Calculated properties

Formula  Theory  Remark  log10(k_d/s⁻¹) for desorption at 200 °C  log10(k_d/s⁻¹) for desorption at 300 °C  log10(k_d/s⁻¹) for desorption at 400 °C
Al(CH3)2F on Al-terminated D0₂₃-ZrAl3(110)  detailed balance with unit sticking on r2SCAN+rVV10//rev-vdW-DF2  the same calculation in rev-vdW-DF2 missed its lab check on binding energies; some starts fell apart, so it may be short-lived  -0.1  3.0  5.2
HCl on θ-CuAl2(101), Al/Cu termination  detailed balance with unit sticking on optB88-vdW//rev-vdW-DF2  the same calculation in rev-vdW-DF2 missed its lab check on binding energies  11.2  11.7  11.9
Al(CH3CH(CH2)CH3)3 adsorbed on Al-terminated RuAl(100)  detailed balance with unit sticking on optB88-vdW//rev-vdW-DF2  the same calculation in rev-vdW-DF2 missed its lab check on binding energies  0.9  4.1  6.3
Al(N(CH3)2)3 adsorbed on Al/Cu-terminated η2-CuAl(001) (axes b < c < a)  detailed balance with unit sticking on optB88-vdW//rev-vdW-DF2  the same calculation in rev-vdW-DF2 missed its lab check on binding energies  -13.8  -8.1  -4.1
AlCp adsorbed on Al-terminated Ni2Al3(10-11)  detailed balance with unit sticking on r2SCAN+rVV10//rev-vdW-DF2  the same calculation in rev-vdW-DF2 missed its lab check on binding energies  -4.0  -0.6  1.7
PF3 on (010)-oriented NiSi with a mixed Ni/Si terminating layer (crystal axes chosen so that b < a < c)  detailed balance with unit sticking on rev-vdW-DF2  this method missed its lab check on binding energies  6.2  7.9  9.1
Al(CH3)2Cl/NiAl(100) (Al-terminated)  detailed balance with unit sticking on optB88-vdW//rev-vdW-DF2  the same calculation in rev-vdW-DF2 missed its lab check on binding energies  -3.0  0.6  3.1
HfI3* on Hf/N-terminated HfN(100)  detailed balance with unit sticking on r2SCAN+rVV10//rev-vdW-DF2  the same calculation in rev-vdW-DF2 missed its lab check on binding energies  -35.7  -26.3  -19.8
SiBr3I/HfSi(210) adsorption system (Si-terminated surface, crystal axes chosen so that b < c < a)  detailed balance with unit sticking on rev-vdW-DF2  this method missed its lab check on binding energies; an adsorbate has partly split; a pose with a barely broken bond is lower; some starts fell apart, so it may be short-lived  -10.0  -5.5  -2.4